Computed values

At the r²SCAN+rVV10 level, the band of the bend of SiH bonded to three Si (4 modes per cell) at the reacting site before the step Si2H6(g) → SiH3* + SiH3* (at two bonded surface atoms (bare Ge and bare Ge)) on otherwise H-covered Si(110) (1.3 nm² cell) shows an intensity-weighted harmonic frequency ΣI_iω_i/ΣI_i of 625 cm^-1 and a harmonic frequency with H replaced by D of 468 cm^-1.
According to ωB97X-D3(BJ), gaseous WBr2⁻ (sextet, anion of: tungsten dibromide) (remark: a ground state's spin is unsure) has a harmonic normal-mode frequency no. 1 of 4 counted from the lowest of 39 cm^-1, a harmonic normal-mode frequency no. 2 of 4 counted from the lowest of 40 cm^-1, a harmonic normal-mode frequency no. 3 of 4 counted from the lowest of 187 cm^-1 and a harmonic normal-mode frequency no. 4 of 4 counted from the lowest of 226 cm^-1.
According to HSE06 at r²SCAN's lattice, H(i)-Si(C) in 4H-SiC (4H polytype, charge +1, Cs symmetry, local vibrational mode: the highest of 3, mainly a stretch of Si-H) has a harmonic vibrational wavenumber of 2196 cm^-1.
According to ωB97X-D3(BJ), gaseous TeH(SH)⁺ (doublet, cation of: hydrido(sulfanyl)tellurium) has a harmonic normal-mode frequency no. 1 of 6 counted from the lowest of 402 cm^-1, a harmonic normal-mode frequency no. 2 of 6 counted from the lowest of 446 cm^-1, a harmonic normal-mode frequency no. 3 of 6 counted from the lowest of 628 cm^-1, a harmonic normal-mode frequency no. 4 of 6 counted from the lowest of 900 cm^-1, a harmonic normal-mode frequency no. 5 of 6 counted from the lowest of 2203 cm^-1 and a harmonic normal-mode frequency no. 6 of 6 counted from the lowest of 2713 cm^-1.
At the GGA-PBEsol level, the band of the O-H stretch of OH bonded to two Hf (the highest in wavenumber of 3 such; one mode per cell) on a-HfO2 terminated by OH at an areal density of 6.7 nm⁻² (1.2 nm² per periodic cell) (remark: such values missed their lab check in r2SCAN+rVV10; one small patch, and a learned potential made the glass) shows an ω_harm of 3751 cm^-1.
At the r²SCAN+rVV10 level, the band of the antisymmetric deformation of CH3 bonded to O (6 modes per cell) at the reacting site after the step N-H* + Hf(OMe)4 → N-Hf(OMe)3* + MeOH on (0001) face of beta-Si3N4 carrying 6.0 NH2 sites and 6.0 NH sites per nm² (1.5 nm² per periodic cell) (remark: such values missed their lab check in r2SCAN+rVV10; the product may have lower forms) shows an intensity-weighted harmonic frequency ΣI_iω_i/ΣI_i of 1485 cm^-1 and a harmonic frequency with H replaced by D of 1074 cm^-1.
At the r²SCAN level, O(i) in rutile SnO2 (space group P42/mnm) (charge +1, C1 but nearly C2 symmetry, local vibrational mode: the highest of 2, mainly a stretch of O-O) (remark: its lab check passed, but had no case like this) shows a harmonic vibrational wavenumber of 1145 cm^-1, an ω_harm (¹⁶O→¹⁸O at defect O) of 1113 cm^-1 and a harmonic wavenumber ν̃ with oxygen-18 substituted for one oxygen-16 atom at a distance of 1.33 Å from the defect's oxygen of 1113 cm^-1.
At the r²SCAN+rVV10 level, the band of the antisymmetric deformation of CH3 bonded to N (mixed with the antisymmetric deformation of CH3 bonded to C; scissor of CH2 bonded to C and N; 6 modes per cell) at the reacting site after the step O-H* + Hf(NEtMe)4 → O-Hf(NEtMe)3* + HNEtMe on OH/H-terminated Ge(100)-(2×1) (one of each per dimer, all OH on the same side of the dimer row) (1.3 nm² per periodic cell) (remark: the product may have lower forms) shows an intensity-weighted harmonic frequency ΣI_iω_i/ΣI_i of 1478 cm^-1 and a harmonic frequency with H replaced by D of 1061 cm^-1.
At the r²SCAN+rVV10 level, the band of the bend of CH bonded to two C and Ru (mixed with the skeletal bend at CH bonded to two C and Ru; the 5th highest in wavenumber of 5 such; 6 modes per cell) at the reacting site after the step O-H* + Ru(EtCp)(dmpd) → O-Ru(EtCp)* + Hdmpd (dmpd = 2,4-dimethylpentadienyl) on α-cristobalite SiO2(101) with a single-silanol density of 4.9 nm⁻² (1.6 nm² per periodic cell) (remark: such values missed their lab check in r2SCAN+rVV10; the product may have lower forms) shows an intensity-weighted harmonic frequency ΣI_iω_i/ΣI_i of 847 cm^-1 and a harmonic frequency with H replaced by D of 700 cm^-1.
At the ωB97X-D3(BJ) level, gaseous TaOF2 (name: difluorooxotantalum) shows a harmonic normal-mode frequency no. 1 of 6 counted from the lowest of 21 cm^-1, a harmonic normal-mode frequency no. 2 of 6 counted from the lowest of 164 cm^-1, a harmonic normal-mode frequency no. 3 of 6 counted from the lowest of 253 cm^-1, a harmonic normal-mode frequency no. 4 of 6 counted from the lowest of 664 cm^-1, a harmonic normal-mode frequency no. 5 of 6 counted from the lowest of 675 cm^-1 and a harmonic normal-mode frequency no. 6 of 6 counted from the lowest of 1038 cm^-1.
According to ωB97X-D3(BJ), gaseous MoI2⁻ (sextet, anion of: molybdenum diiodide) has a harmonic normal-mode frequency no. 1 of 4 counted from the lowest of 41 cm^-1, a harmonic normal-mode frequency no. 2 of 4 counted from the lowest of 43 cm^-1, a harmonic normal-mode frequency no. 3 of 4 counted from the lowest of 133 cm^-1 and a harmonic normal-mode frequency no. 4 of 4 counted from the lowest of 232 cm^-1.
At the HSE06 at r²SCAN's lattice level, P(In) in zinc-blende InP (space group F-43m) (charge +2, Td symmetry, local vibrational mode: the 2nd highest of 2 found about its light atoms, mostly of atoms other than the defect's P, 3-fold degenerate, in a phonon gap) (remark: its lab check passed, but had no case like this; further local modes may be missing) shows a harmonic wavenumber for a supercell of 64 lattice sites with single-k-point sampling of 261 cm^-1.
At the HSE06 at r²SCAN's lattice level, H(i)-H(i) in wurtzite ZnO (space group P63mc) (charge 0, C3v symmetry, local vibrational mode: the 3rd highest of 3, mainly a rattling of the whole H2 molecule) shows a harmonic vibrational wavenumber of 727 cm^-1.
At the r²SCAN+rVV10 level, the band of the bend of OH bonded to two Al (the higher in wavenumber of 2 such; 2 modes per cell) at the reacting site after the step O-H* + HfCl4 → O-HfCl3* + HCl on hydroxyl-terminated α-Al2O3(0001) (15.3 μ-OH/nm²) (1.4 nm² per periodic cell) (remark: such values missed their lab check in r2SCAN+rVV10; the product may have lower forms) shows an intensity-weighted harmonic frequency ΣI_iω_i/ΣI_i of 934 cm^-1.
At the rev-vdW-DF2 level, the band of the in-plane vibration of H bonded to three Ru (2 modes per cell) at the reacting site before the step Br* + H* → HBr (earlier: HBr dissociates at a bond to H) on bare Ru(0001) (1.0 nm² cell) (remark: such values missed their lab check in r2SCAN+rVV10) shows an intensity-weighted harmonic frequency ΣI_iω_i/ΣI_i of 766 cm^-1.
According to ωB97X-D3(BJ), gaseous IrOF⁺ (doublet, cation of: fluorooxoiridium) has a harmonic normal-mode frequency no. 1 of 3 counted from the lowest of 66 cm^-1, a harmonic normal-mode frequency no. 2 of 3 counted from the lowest of 818 cm^-1 and a harmonic normal-mode frequency no. 3 of 3 counted from the lowest of 1192 cm^-1.
According to HSE06 at r²SCAN's lattice, B on Mg's site next to interstitial H in MgO (space group Fm-3m) (charge +2, Cs symmetry, local vibrational mode: the 3rd highest of 7) (remark: its lab check passed, but had no case like this) has a harmonic vibrational wavenumber of 1191 cm^-1.
At the ωB97X-D3(BJ) level, gaseous VBr2⁺ (triplet, cation of: vanadium dibromide) shows a harmonic normal-mode frequency no. 1 of 3 counted from the lowest of 66 cm^-1, a harmonic normal-mode frequency no. 2 of 3 counted from the lowest of 360 cm^-1 and a harmonic normal-mode frequency no. 3 of 3 counted from the lowest of 455 cm^-1.
According to r²SCAN+rVV10, the band of the rock of CH3 bonded to Si (the highest in wavenumber of 3 such; 3 modes per cell) at the reacting site after the step O-H* + SiMe3(NMe2) → O-SiMe3* + HNMe2 on hydroxylated (-111) surface of monoclinic ZrO2 with 4.5 bridging OH groups per nm² (1.3 nm² per periodic cell) (remark: such values missed their lab check in r2SCAN+rVV10; the product may have lower forms) has an intensity-weighted harmonic frequency ΣI_iω_i/ΣI_i of 855 cm^-1 and a harmonic frequency with H replaced by D of 736 cm^-1.
According to r²SCAN, H(i)-P(N) in wurtzite GaN (space group P63mc) (charge +1, Cs symmetry, further mode above the host's phonon bands: the only one, largest on an N with 4 Ga as neighbours) (remark: the structure may be metastable in r2SCAN) has a harmonic vibrational wavenumber of 779 cm^-1.
According to ωB97X-D3(BJ), gaseous RhH2Cl⁻ (doublet, anion of: chlorodihydridorhodium) has a harmonic normal-mode frequency no. 1 of 6 counted from the lowest of 175 cm^-1, a harmonic normal-mode frequency no. 2 of 6 counted from the lowest of 260 cm^-1, a harmonic normal-mode frequency no. 3 of 6 counted from the lowest of 338 cm^-1, a harmonic normal-mode frequency no. 4 of 6 counted from the lowest of 722 cm^-1, a harmonic normal-mode frequency no. 5 of 6 counted from the lowest of 2026 cm^-1 and a harmonic normal-mode frequency no. 6 of 6 counted from the lowest of 2131 cm^-1.